Computed values

cubic LiAg3 in Pm-3m / GGA-PBEsol (remark: without LO-TO splitting) / highest Γ-point phonon frequency 310 cm^-1